optB88-vdW on rev-vdW-DF2 geometries run on Al(111) (clean surface), ordered monolayer of the carboxylic acid C11H5F17O2 (R-COOH → RCOO* + ½ H2, R = 1H,1H,2H,2H-perfluorodecyl), 2.9 molecules per nm², 1 per cell (remark: not checked against measurements; noisy by about 0.05 eV) finished: bare-surface work function Φ0 = 4.20 eV
HSE06 on r²SCAN+rVV10 geometries run on wurtzite Zn0.67Mg0.33O with 8.33% Ca on the cation sublattice, stress-free, one quasi-random Zn28Mg16Ca4O48 cell, lowest unconstrained path found for polarization reversal in 48 formula units (remark: not checked against measurements; its saddle is one of uniform reversal) finished: ΔEsw (switching barrier) = 56.6 meV per formula unit
PBEsol on HSE06 geometries run on diamond (carbon), Co on a lattice site, charge -2, spin 3/2, about Td symmetry finished: spin population summed over all C atoms = 1.42 electrons, spin population summed over all Co atoms = 1.58 electrons
harmonic transition-state theory on rev-vdW-DF2 run on reaction Ru(CH3)Cp(CO)2* + H* → RuCp(CO)2* + CH4* on Ru(0001) precovered with 10.1 H per nm², 1.59 nm² cell (remark: this method missed its lab check on clean surfaces' barriers; the search may have missed a lower arrangement of the layer; may be too fast, as any rise to the separated fragments isn't counted) finished: log10 of the forward rate coefficient in s⁻¹ per surface site at 200 °C, for unit coverages of the reactants = 1.9, log10 of the forward rate coefficient in s⁻¹ per surface site at 300 °C, for unit coverages of the reactants = 4.0, log10 of the forward rate coefficient in s⁻¹ per surface site at 400 °C, for unit coverages of the reactants = 5.6
RPBE on r²SCAN geometries run on cubic ZrC (zirconium carbide) [Fm-3m], Zn diffusing by the vacancy mechanism, on Zr's site, paired with a vacancy of Zr (remark: the same calculation in r2SCAN missed its lab check; a lower path may be missing) finished: Q at fixed vacancy concentration = 1.10 eV
r²SCAN+rVV10 run on unsupported 6-cation-layer Hf0.5Zr0.5O2 (101) slab cleaved from the tetragonal P42/nmc phase, indexed on a 3.6 × 3.6 × 5.2 Å cell, Hf and Zr in alternate planes, bare, doped with 2 Nd for Hf and 1 O vacancy per 45 Å² cell, dopants in the outermost cation layer (remark: not checked against measurements; the doped film is only metastable) finished: mean CN_eff(Nd) = 6.6, mean Nd bond distance = 2.402 Å, mean QTAIM charge of Nd = 2.17 e, minimum Nd–Nd separation = 3.55 Å, nearest oxygen vacancy–neodymium distance = 4.10 Å, average change in bond vectors far from the dopants = 0.02 Å
r²SCAN+rVV10 run on clean (11-20) surface of InN, reaction In(CH3)3(g) → In(CH3)2* + CH3* (dissociative adsorption; In(CH3)2 goes to the N atom and CH3 to the In atom) at two bonded surface atoms (bare In and bare N), 1.40 nm² cell (remark: this method missed its lab check on barriers; a lower path may exist; no saddle was found) finished: activation barrier relative to the start of the reaction pathway = 0.00 eV
ωB97X-D3(BJ) run on gaseous FeCpMe(CO)2, name: dicarbonyl(cyclopentadienyl)(methyl)iron finished: zero-point vibrational energy = 3.838 eV
r²SCAN with a full core hole run on amorphous gallium-zinc oxide (1:5 Ga:Zn), O atom (neighbours Ga at 1.86 Å (which has 4 O), Zn at 2.00 Å (4 O), Zn at 2.01 Å (4 O), Zn at 2.16 Å (4 O)), defect-free, quenched sample 3, 1 eV broadening, energy scale calibrated to ZnO's measured peak (remark: such values missed their lab check; a learned potential made the glass) finished: onset energy of the oxygen K-edge NEXAFS spectrum at the 0.25 Mb level = 532.03 eV, O K-edge absorption centroid position in the 528–548 eV window = 538.67 eV, O K-edge NEXAFS peak position (1st of 3) = 533.7 eV, O K-edge absorption peak energy (2nd of 3 peaks) = 537.4 eV, energy position of peak 3 of 3 in the O K-edge absorption spectrum = 542.9 eV
ωB97M-V/SMD//B3LYP-D4 run on TS1 for Sn-O cleavage of SnF3-OSn(OH)3 (SnO2 cluster model) by HF + H3O⁺ in aqueous solution, 3 further explicit waters, etchant at 1 mol/L, its parts already together, a path on which the metal first binds the new group; at this point: Sn-F forms and H transfer finished: Sn(central)–O(leaving) Wiberg index = 0.37, IAO partial charge of the central Sn = 2.08 e, IAO partial charge of the leaving oxygen atom = -0.84 e, WBI of the forming Sn–F bond = 0.13
r²SCAN+rVV10 run on MgF2 surface with (110) orientation, ligand transfer F* + SnCl4 → Cl* + SnFCl3, which hands Cl to a top Mg atom (originally bonded to 5 F), 1.58 nm² cell (remark: the saddle may be that of another motion) finished: Bader charge of the reacting Mg atom at the transition state = 1.79 e, Bader charge of the reacting F atom at the transition state = -0.82 e, Bader charge of the reacting Sn atom at the transition state = 2.31 e, Bader charge of the reacting Cl atom at the transition state = -0.84 e
r²SCAN ΔSCF run on amorphous indium gallium zinc oxide with an atomic ratio of In:Ga:Zn = 1:3:6, Zn atom (neighbours O at 1.90, 1.93 and 2.08 Å; H at 1.68 Å; nearest metal Ga at 3.05 Å; 1.68 Å from the defect) at an O vacancy with one H 4.0 Å away (charge -1; as H on metal; the missing O was bonded to 2 Ga and 2 Zn; the metals nearest to the vacant site are Ga at 1.3 Å, Zn at 1.8 Å, Zn at 2.0 Å, Zn at 3.1 Å and Ga at 3.6 Å) (remark: not checked against measurements; a learned potential made the glass; metals trap two of the electrons, and in HSE06 such forms are almost never as stable as charge +1; includes a lasting rearrangement of the glass; without the cell's charged background, about 0.2 eV higher per unit of positive charge) finished: Zn 2p XPS binding energy shift vs. the mean over Zn atoms in the defect-free film = -0.31 eV
r2SCAN meta-GGA run on cubic InAs (indium arsenide) [F-43m], under a constant hydrostatic tension of 2 GPa, in tension along [100], other stresses relaxed, stress and strain counted from the hydrostatic state finished: minimum acoustic wave modulus ρv_min² (30% strain in tension) = 3.1 GPa
r²SCAN ΔSCF on r²SCAN+rVV10 geometries run on adsorbate-free Ir (111) facet, surface Ir atom (bonded to 9 Ir, and to Cl and W of the adsorbate; 0.1 Å above the adsorbate-free surface's top heavy atom) beside the adsorbed product of the step WCl5 → WCl4* + Cl*, coverage 0.98 per nm² (remark: its lab check passed, but had no case like this; the product may have lower forms) finished: EB(Ir 4f7/2) (EF = 0, calibrated to one experimental line) = 60.51 eV, Ir 4f7/2 relative binding energy (substrate line set to zero) = -0.30 eV, initial-state contribution to the Ir 4f7/2 core-level shift relative to the substrate peak = -0.33 eV, screening component of the substrate-referenced iridium 4f7/2 binding-energy shift = 0.03 eV
HSE06 hybrid DFT run on a-HfO2/a-InGaZnO4 stack, Hf atom (bonded to 6 O at 2.01 to 2.16 Å; 4.0 Å from the defect's centre; 4.3 Å into the amorphous HfO2 from the interface) at interstitial O (charge -2; 5.8 Å into the amorphous HfO2 from the interface) in a stack (remark: one small model of the interface; includes a wider rearrangement of the stack; atoms move off their sites) finished: q_Hf (IAO, ground state) = 1.55 e
PBE0-D3(BJ)//ωB97X-D3(BJ) run on gas-phase dissociative ionization e⁻ + Y(NMe2)2(OH) → Y(NMe2)2 + OH⁺ + 2 e⁻ (remark: not checked against measurements) finished: thermodynamic threshold energy at 0 K = 18.13 eV
harmonic transition-state theory on r²SCAN+rVV10//rev-vdW-DF2 run on surface reaction CF(a) → C(a) + F(a) on the Rh(100) facet (remark: the same calculation in rev-vdW-DF2 missed its lab check on barriers) finished: log10 of the forward rate constant in s⁻¹ at 200 °C = 3.1, log10 of the forward rate constant in s⁻¹ at 300 °C = 4.9, log10 of the forward rate constant in s⁻¹ at 400 °C = 6.2, log₁₀(k_−1/s⁻¹), reverse step, per site with θ = 1 for each reacting adsorbate, T = 300 °C = -0.9
RPBE on rescaled r²SCAN geometries run on CoAl [Pm-3m], interstitial Br, most stable site, Br next to 4 Co and 2 Al, Br taken from Br2 gas (remark: not checked against measurements; run without spin, though r2SCAN would give the crystal moments; the small cell strains the interstitial, raising its energy) finished: heat of solution without zero-point correction = 9.47 eV, solution energy including r2SCAN zero-point energy = 9.51 eV
HSE06 hybrid DFT run on quartz (silica) [P3_221], Os on the Si site, charge -1, spin 3/2, about C2 symmetry, nucleus: O with 2 Si at 1.61 Å, 4.44 Å from the atom with the most spin, mean of 2 alike finished: isotropic ¹⁷O HFCC = -0.27 MHz, A_dip(¹⁷O) (A∥ = A_iso + 2A_dip) = -0.15 MHz, nuclear quadrupole coupling constant of ¹⁷O = -5.49 MHz, quadrupolar asymmetry parameter ηQ = 0.21, Voronoi atomic spin population ρ = 0.002 electrons, atomic p spin population ρp (PAW sphere) = 0.001 electrons
r2SCAN meta-GGA run on S diffusion along the Σ17 (410)[001] symmetric tilt grain boundary in fcc Cu (remark: this method missed its lab check) finished: E(substitutional S) − E(most stable S state there) = 0.00 eV, relative stability of the S_Cu–V_Cu pair (energy above the most stable S state there) = 0.04 eV, energy of the S interstitial/interstitialcy relative to the lowest-energy S configuration there = 0.20 eV
LAK on r²SCAN geometries run on amorphous indium gallium zinc oxide with an atomic ratio of In:Ga:Zn = 2:3:1, Ga atom (bonded to 5 O at 1.83 to 2.11 Å), defect-free, quenched sample 7 (remark: such values missed their lab check; a learned potential made the glass) finished: gallium-71 quadrupolar coupling C_Q = 13.8 MHz
r2SCAN meta-GGA run on trigonal intermetallic Ni2Al3 [P-3m1], free-standing 1.08 nm diameter [2-1-10] nanowire, 27 atoms per repeat, as Al16Ni11, 300 K, current along the wire (remark: not checked against measurements) finished: ballistic Landauer conductance = 6.14 G₀, ballistic electrical conductance divided by cross-section area = 0.523 ×10¹⁵ S/m², ratio of ballistic conductance per cross-sectional area to that of the bulk = 0.919, electrical conductivity normalized to the bulk value for the same constant relaxation time = 0.547
r2SCAN meta-GGA run on diffusion of Ru atoms along the Σ5 (310) symmetric tilt grain boundary ([001] tilt axis) in bcc Mo (remark: this method missed its lab check) finished: ΔE for moving the solute from its most stable bulk Mo site to the segregation site (negative = downhill) = -0.68 eV
PBEsol ΔSCF on r²SCAN+rVV10 geometries run on unterminated 4H-SiC(11-20) surface, surface Si atom (bonded to 3 C, and to S of the adsorbate; 0.1 Å below the adsorbate-free surface's top heavy atom) beside intact adsorbed EtSH, coverage 0.93 per nm² (remark: its lab check passed, but had no case like this; at best metastable, as a reacted form is lower) finished: Si 2p3/2 core-level binding energy (CLBE, from the surface's pre-adsorption vacuum level, aligned to one measured peak) = 105.66 eV, Si 2p3/2 relative binding energy (substrate line set to zero) = 0.09 eV